First-principles data

| Crystal | System | Theory | Remark | Result |
|---|---|---|---|---|
| single Cu adatom on the Ta(110) surface whose outermost layer is one-quarter Pt | - | DFT-PBEsol | the same calculation in r2SCAN+rVV10 missed its lab check on metal adatoms; the added element's arrangement is assumed | adatom binding energy relative to the free atom (negative = bound) -3.815 eV |
| O vacancy holding one H in amorphous In-Ga oxide (In:Ga = 2:1) | site-averaged, E$_{F}$ at the CBM, relative to ½O$_{2}$ and ½H$_{2}$ | DFT-r2SCAN | a learned potential made the glass; not checked against measurements; some of its traps are shallow in r2SCAN, and may ionise in a larger cell | charged-state formation energy (q = -1) 5.46 eV |
| amorphous form of In$_{2}$O$_{3}$ | O atom (bonded to 4 In; 2.62 Å from the defect) at interstitial H (charge -1; as H on metal; nearest metals In at 1.9 Å, In at 2.0 Å, In at 2.8 Å, In at 2.8 Å and In at 3.1 Å) | DFT-r2SCAN | not checked against measurements; a learned potential made the glass; usually not the lowest form at this charge; includes a lasting rearrangement of the glass; without the cell's charged background, about 0.2 eV higher per unit of positive charge; with the core hole its sign may differ | O 1s BE shift (initial state only) vs. mean O BE of the defect-free film -0.36 eV; initial-state ΔBE(O 1s) vs. the same atom without the defect -0.29 eV |
| a vacancy of O at the 180° domain wall on (100) in polar orthorhombic (Pca21) HfO2 | with the tetragonal pattern reversed and the polar layers in register, charge +2, defect at (0.25, 0.75, 0.25) of the non-polar parent's cell, 3-fold O site, one defect per 51 Å² of wall | PBEsol on r2SCAN+rVV10 geometries | not checked against measurements; the wall slides freely from some places; the wall is held partway through a step, so it depends on the defects' spacing; uncorrected for its images' field, which can attract the wall | defect–domain-wall binding energy (positive = attractive) 1.099 eV |
| third transition state in the aqueous cleavage of the Si-O bond of SiF3-OAs(OH)2 (a cluster model of arsenic-doped oxide) by HF with H3O⁺ | 3 further explicit waters, etchant at 1 mol/L, its parts already together, associative path; at this point: Si-O forms | ωB97M-V/SMD//B3LYP-D4 | - | WBI of the Si–O bond to the leaving group 0.54; IAO net charge q(Si) of the central atom 2.05 e; IAO charge q(O) of the leaving atom -0.77 e; Wiberg bond index (WBI) for the incipient Si–O bond 0.05 |
| amorphous InGaZnO_x (In/Ga/Zn molar ratio 2/3/1) | In atom (neighbours O at 2.10, 2.13, 2.16, 2.21, 2.23 and 2.36 Å; nearest metal Ga at 3.03 Å; 4.51 Å from the defect) at an O vacancy holding one H (charge 0; as H on metal; the missing O was bonded to 2 Ga and 1 Zn; nearest metals Zn at 2.1 Å, In at 2.1 Å, In at 2.5 Å, Ga at 3.2 Å and Ga at 3.6 Å) | DFT-r2SCAN | not checked against measurements; a learned potential made the glass; this method's Ga and In couplings were 30 to 70% too small in two measured radicals; the isotropic part lacks core polarization; this form is never the stable one in HSE06 | isotropic hyperfine constant A$_{iso}$ of ¹¹⁵In 89.7 MHz; ¹¹⁵In hyperfine coupling tensor principal component (smallest in magnitude) 88.1 MHz; middle eigenvalue of the In-115 hyperfine matrix (ordered by magnitude) 88.7 MHz; A$_{max}$(¹¹⁵In) (hyperfine principal value of largest magnitude) 92.2 MHz |
| the reaction Mo(cyclo[CCHCHCHCH])(Cp)* → Mo(Cp)* + cyclo[CCHCHCHCH]* on Mo(111) | - | harmonic transition-state theory on optB88-vdW//rev-vdW-DF2 | the same calculation in rev-vdW-DF2 missed its lab check on barriers | log10 k$_{f}$(200 °C) in s⁻¹ 5.6; log10 k$_{f}$(300 °C) in s⁻¹ 7.0; log10 k$_{f}$(400 °C) in s⁻¹ 7.9; log10 of the reverse rate constant in s⁻¹ at 300 °C, per site at unit coverages 1.7 |
| amorphous form of InGaZnO$_{4}$ | Ga atom (bonded to 4 O; 3.15 Å from the defect) at interstitial H (charge -1; as H on metal; nearest metals Zn at 1.8 Å, In at 2.0 Å, Ga at 2.8 Å, Ga at 3.1 Å and In at 3.2 Å) | LAK on r2SCAN geometries | such values missed their lab check; a learned potential made the glass; usually not the lowest form at this charge | quadrupole interaction constant C_Q of the ⁷¹Ga nucleus 8.1 MHz |
| clean TiN(100) surface | C atom (bonded to H and 2 C, and to Ti of the surface) of intact adsorbed CoCp(CO)2, adsorbate coverage of 0.86 per nm² | r2SCAN+rVV10 | partly dissociated, with a bond stretched by over 18% | d(C–H) 1.09 Å; d(C–C) 1.44 Å; carbon–titanium bond distance to the surface 2.31 Å; perpendicular height above the outermost heavy atom of the adsorbate-free substrate 2.3 Å |
| porous OSG low-k dielectric (SiCOH) with Si:CH3 = 3:2 (represented by Si$_{27}$C$_{18}$O$_{45}$H$_{54}$) | one N2 molecule, single-cell bottleneck, center-to-nearest-atom distance 2.7 Å in the pristine glass, closest approach 2.87 Å between N and H, evaluated at the transition state | r2SCAN+rVV10 | the glass is a bond-switching model; the top is approximate, as no saddle converged | highest harmonic eigenfrequency of the guest with the glass immobilised 2500 cm⁻¹; 2nd highest harmonic eigenfrequency of the guest with the glass immobilised 90 cm⁻¹; harmonic vibrational frequency of the guest's 3rd highest mode with the glass atoms frozen 70 cm⁻¹; harmonic wavenumber ν̃ of the 4th highest guest mode in a rigid glass matrix 60 cm⁻¹; harmonic wavenumber ν̃ of the 5th highest guest mode in a rigid glass matrix 60 cm⁻¹ |
| gas-phase dissociative electron attachment e⁻ + GaMe2(OAc) → GaMe(OAc)⁻ + CH3 | - | B2GP-PLYP-D3(BJ)//ωB97X-D3(BJ) | not checked against measurements | 0 K thermochemical limit for the reaction 1.84 eV |
| amorphous In_4Ga_1Sn_1O_x | - | DFT-r2SCAN | a learned potential made the glass; not checked against measurements | percentage of 4-coordinated In 2 %; percentage of 5-coordinated In 38 %; percentage of 6-coordinated In 56 %; percentage of 7-coordinated In 4 % |
| 6-atom Sn cluster on clean W$_{2}$N(001) in the tetragonal β-Mo$_{2}$N structure type | lowest-energy flat-lying configuration | DFT-PBEsol | the surface is metastable, as it has a lower form | d$_{min}$(Sn-Sn) in the cluster 3.28 Å; nearest-neighbor distance to a surface N atom 2.49 Å; total Bader charge of the cluster 0.24 e; cluster-projected net spin moment, Hirshfeld scheme 0.0 Bohr magnetons; adhesion energy of the cluster to the support, without cluster relaxation energy (positive = attractive) 17.96 eV |
| β-Si$_{3}$N$_{4}$(0001) with NH$_{2}$ and NH coverages of 6.0 and 6.0 nm⁻² | band of the antisymmetric N-C stretch of CH3 bonded to N (mixed with the skeletal bend at Si bonded to two C and two N; one mode per cell) at the reacting site after the step N-H* + SiMe2(NMe2)2 → N-SiMe2(NMe2)* + HNMe2, cell area 1.5 nm² | r2SCAN+rVV10 | such values missed their lab check in r2SCAN+rVV10; the product may have lower forms | ν̃_harm 1187 cm⁻¹; harmonic band position after H → D exchange 1179 cm⁻¹ |
| gaseous CoCl2(PH3)⁺ | quintet, cation of: dichloro(phosphine)cobalt | PBE0-D3(BJ)//ωB97X-D3(BJ) | a ground state's spin is unsure | triplet–quintet electronic energy gap, E(triplet) − E(quintet) 0.07 eV |
| H$_{2}$Se/α-cristobalite SiO$_{2}$(101), surface groups: 2.4 OSiMe3 nm⁻² + 2.4 OH nm⁻² | not dissociated, surface concentration 0.61E14 cm-2 | r2SCAN+rVV10 | one of several forms of this termination | total Bader charge summed over the adsorbate atoms, net of nuclear charge 0.04 e; vacuum level shift ΔE$_{vac}$ due to adsorption 0.03 eV |
| H⁻ formation from gaseous Mo(O)H$_{2}$ by electron-induced ion-pair dissociation, leaving Mo(O)H⁺ | - | CCSD(T)//ωB97X-D3(BJ) | not checked against measurements; some of this molecule's thresholds have a large triples correction | 0 K thermochemical limit for the reaction 10.08 eV |
| bare Ru(0001) surface | reaction Hf(OtBu)4 → Hf(OtBu)3* + OtBu* (Hf(OtBu)4 = tetrakis(tert-butoxo)hafnium) at a full inhibitor layer of aniline (bound by aniline → C6H6N* + ½ H2; 1.9 per nm²), less one molecule per cell,, 1.57 nm² supercell, gas pressure 10 Pa | transition-state theory on optB88-vdW//r2SCAN+rVV10 | not checked against measurements; with estimated vibrations | Arrhenius activation energy of the surface reaction starting from the adsorbed state at 250 °C 0.65 eV; log10 of the surface reaction rate constant relative to the adsorbed state, k in s⁻¹, T = 250 °C 6.9; log10 of the back-reaction rate constant in s⁻¹ at 250 °C 6.5; log10 of the one-way (forward) rate per site in s⁻¹ at 250 °C, with no reverse reaction 3.8 |
| scission of surface-bound CHCNCH into surface-bound CHNC and CH on Ir(111) | - | rev-vdW-DF2 | this method missed its lab check | forward activation barrier from the adsorbed reactant 1.19 eV |
| amorphous InGaZnO_x (In/Ga/Zn molar ratio 4/2/3) | O atom (bonded to 1 In, 1 Ga and 1 Zn at 1.81 to 2.09 Å), pristine structure from quench run 3 | LAK on r2SCAN geometries | such values missed their lab check; a learned potential made the glass; the sign means little, as η is near 1 | ¹⁷O C_Q 4.57 MHz |
| amorphous indium zinc oxide with an atomic In:Zn ratio of 1:3 | O atom (bonded to 2 In and 1 Zn; to 2 In and 2 Zn without the defect; 1.49 Å from the defect) at interstitial H (charge -1; as a hydroxyl; nearest metals Zn at 2.2 Å, Zn at 2.3 Å, Zn at 2.4 Å, Zn at 2.6 Å and In at 2.8 Å) | DFT-r2SCAN | such values missed their lab check; a learned potential made the glass; it may ionize in a larger cell; metals trap two of the electrons, and in HSE06 such forms are almost never as stable as charge +1 | ¹⁷O C_Q 4.38 MHz; η$_{Q}$ 0.34 |
| 3C-SiC | cobalt interstitial, at the chemical-potential limit giving the lowest formation energy, Δμ(Co) = -0.4 eV (elemental reference) | r2SCAN with HSE06 band edges | a lower state may be missing; not checked against measurements | energy of formation for net charge +2 with the electron chemical potential at the VBM 3.25 eV; energy of formation for net charge +1 with the electron chemical potential at the VBM 3.61 eV; energy of formation for net charge 0 with the electron chemical potential at the VBM 5.02 eV; energy of formation for net charge -1 with the electron chemical potential at the VBM 6.81 eV; defect formation enthalpy with the Fermi energy at midgap 4.73 eV |
| Si$_{52}$N$_{56}$H$_{16}$ model of Si-rich a-SiN:H with 13% hydrogen content | reaction Si-N + NH3 → Si-NH2 + H-N of one molecule with one Si-N bond, one representative bond, length 1.71 Å, reacting Si center with 1 H and 3 N neighbors, departing N with 3 Si at 115° and 118° relative to the bond | r2SCAN+rVV10 | the glass is a bond-switching model; other bonds change too; includes a lasting rearrangement of the glass | ZPE correction to the energy of the reactant complex (relative to the isolated molecule and pristine glass) 0.17 eV |
| the gas-phase dissociative ionization e⁻ + SiMeCl3 → SiMeCl2⁺ + Cl + 2 e⁻ | - | ωB97M-V//ωB97X-D3(BJ) | not checked against measurements | 0 K thermochemical limit for the reaction 12.01 eV |
| fcc Cu(100) with a flat, clean surface | primitive surface cell | DFT-r2SCAN | not checked against measurements | interband share of electron reflection 0.00 |
| GaN | complex of arsenic on the nitrogen site and phosphorus on the nitrogen site, q = +2 | DFT-r2SCAN | - | net atomic charge from Bader analysis for one Ga atom 1.9 Å from the center of the defect 1.28 e; Ga Bader charge (mean of 2 atoms, 2.7 Å from defect centre) 1.48 e; Ga Bader charge (mean of 2 atoms, 2.8 Å from defect centre) 1.46 e; N Bader charge (mean of 2 atoms, 2.9 Å from defect centre) -1.60 e; N Bader charge (mean of 2 atoms, 3.1 Å from defect centre) -1.57 e; net atomic charge from Bader analysis for one N atom 3.5 Å from the center of the defect -1.60 e |
| amorphous In-Ga-Zn oxide (In:Ga:Zn = 3:2:1) | Ga atom (neighbours O at 1.88, 1.88 and 1.92 Å; H at 1.66 Å; nearest metal In at 2.96 Å; 1.66 Å from the defect) at an O vacancy holding one H (charge 0; as H on metal; the missing O was bonded to 2 In, 1 Ga and 1 Zn; nearest metals Ga at 1.9 Å, In at 2.4 Å, Zn at 2.5 Å, In at 2.6 Å and In at 3.6 Å) | DFT-r2SCAN | a learned potential made the glass; it may ionize in a larger cell; this form is never the stable one in HSE06 | spin-up minus spin-down s-electron count in the atomic PAW sphere -0.004 electrons; p spin population ρ$_{p}$ inside the atom's PAW sphere 0.013 electrons; on-site d spin population (PAW sphere) 0.015 electrons |
| AlF$_{3}$ in amorphous form | reaction Al* + 3 F* + 3 HCOOH(g) → Al vacancy + Al(HCOO)3(g) + 3 HF(g) at a top Al atom (originally bonded to 5 F), 1.39 nm² surface cell | HSE06-D3(BJ)//r2SCAN+rVV10 | r2SCAN+rVV10 missed its lab check on which materials etch; one site of one small amorphous model | overall ΔE per removed atom 3.77 eV |
| gas-phase DEA reaction PCl$_{3}$ + e⁻ → PCl$_{2}$⁻ + Cl | - | r2SCAN-D4//ωB97X-D3(BJ) | not checked against measurements | 0 K thermochemical limit for the reaction 1.81 eV |
| surface-bound Al(2,4-pentanedionate)I2 on NiAl (110), Al/Ni-terminated | acac: acetylacetonate | rev-vdW-DF2 | - | adsorption zero-point energy difference, adsorbed minus free state -0.03 eV; q$_{Bader}$(ads) -1.35 e; ΔΦ$_{ads}$ at an area of 1.64 nm² per adsorbate -0.34 eV; harmonic ν$_{max}$ of the adsorbate 3022 cm⁻¹ |
| bond scission of adsorbed CH$_{2}$NH$_{2}$ that gives CH$_{2}$* and NH$_{2}$* on the Si-terminated (10$\bar{1}$2) surface of NbSi$_{2}$ | - | r2SCAN+rVV10//rev-vdW-DF2 | the same calculation in rev-vdW-DF2 missed its lab check | forward activation barrier from the adsorbed reactant 1.32 eV |
| the aqueous equilibrium [TaCl(OH)4(H2O)] + Cl⁻ + H⁺ ⇌ [TaCl2(OH)3(H2O)] + H2O | - | LC-ωPBE-D3(BJ)/SMD//B3LYP-D4 with no outer waters and a literature proton hydration energy | not checked against measurements, and ωB97M-V/SMD's mean absolute error on binding constants is 8.1 log units | log10 equilibrium constant (25 °C) 5.8 |